rhombohedral MgCoO₂ (R-3m, No. 166) was studied in LDA+U, where its net magnetic moment equals 0.8 μB/atom. orthorhombic K₅RbS₆ (Amm2, No. 38) was studied in PBE (remark: without LO-TO splitting), where its highest zone-center phonon frequency equals 460 cm-1. tetragonal barium indium tantalate (P4/mmm, No. 123) (-0.5% (110) biaxial strain) was studied in PBEsol (remark: doubtful), where its mean electron effective mass equals 0.44 m_e. Within r²SCAN, monoclinic Ti₂Nb₃N₅ (C2/m, No. 12) is found to have a volume of 10 Å³/atom. Within PBEsol, Pt3NiGe2Si2 (Pm) (+1% biaxial strain in the (100) plane) is found to have a volume of 15 Å³/atom. Sn2PbSi (Pmm2) (+1.5% biaxial strain in the (001) plane) was studied in LDA (remark: doubtful), where its density of states within about 0.2 eV of the Fermi level equals 0.060 states/eV per atom. dhcp aluminum (P6₃/mmc, No. 194) was studied in MACE-MPA-0 (machine-learned potential) (remark: without LO-TO splitting), where its highest zone-center phonon frequency equals 245 cm-1. Within MACE-MPA-0 (machine-learned potential), rutile titanium dioxide (P4₂/mnm, No. 136) is found to have an energy relative to the P21/c structure of -54.03 meV/atom.